Calculated properties

formula; symmetry; system; functional; remark; result; expt.
Ni4CoLa; Cmmm, #65; -; DFT-PBEsol; -; "mean density of states in a window of roughly ±0.4 eV centred on E_F 1.153 states/eV per atom; spin polarization near E_F -48.46 %; highest spin moment of any atom 1.341 μ_B"; -
(001) NiCoSi2 surface; P2_1, #4; 8.8 Å film; AM05; doubtful: it includes the strain energy of another functional's geometry; E_surf 1.73 J/m²; -
(111) face-centered cubic Cd surface; -; 7.6 Å film; DFT-PBE; -; vacuum work function 3.99 eV; Cd (hcp (A3), P63/mmc): work function 3.92 eV (thermionic)
ordered AlTe0.25Se0.25S0.5; -; neutral vacant Te site (Va_Te) in a sheet, 32-atom cell; DFT-PBEsol; doubtful; electron affinity χ 4.14 eV; -
GeSi2; P-3m1, #164; neutral vacant Ge site (Va_Ge), under +1% of biaxial strain in the (0001) plane ({111} on the underlying cubic axes), 24-atom cell; DFT-PBEsol; -; "average displacement of first-nearest-neighbor atoms away from the defect site -0.222 Å; maximum displacement of a host atom from its unrelaxed position 0.450 Å"; -
AuGaSTe; R3m; (11-20) surface, 6.4 Å film; CHGNet 0.3.0 (machine-learned potential); -; E_surf -0.07 J/m²; -
Zr2V3Fe; R-3m; Mo substituting for Zr, 1 in 8; DFT-PBEsol; -; mean density of states in a window of roughly ±0.4 eV centred on E_F 0.977 states/eV per atom; -
Cd3ZnMg2O6; Cm, #8; -; DFT-PBEsol; -; "average distance d_avg from Mg to the 4 nearest atoms 1.985 Å; average distance d_avg from Cd to the 4 nearest atoms 2.202 Å"; -
HfNbSe4; P2/m; -; DFT (LDA); -; mean density of states in a window of roughly ±0.2 eV centred on E_F 0.436 states/eV per atom; -
ScSbSeTe2; -; atomically thin sheet; DFT-PBE; -; electron affinity χ 4.25 eV; -
VNbN2; Pmm2, #25; neutral vacant N site (Va_N) (next to 2 Nb and 4 V), 32-atom cell; DFT-PBE; -; "mean density of states in a window of roughly ±0.4 eV centred on E_F 0.312 states/eV per atom; spin polarization near E_F 7.90 %; net spin magnetisation per cell 0.777 μ_B; highest spin moment of any atom 0.171 μ_B"; -
ordered Ge1.5Si1.5N4; P-6, #174; neutral Si-on-Ge antisite (Si_Ge), 28-atom cell; B3LYP; -; "computed largest energy gap near the Fermi level 5.260 eV; computed energy of the lowest unoccupied state relative to the highest occupied state 5.260 eV"; -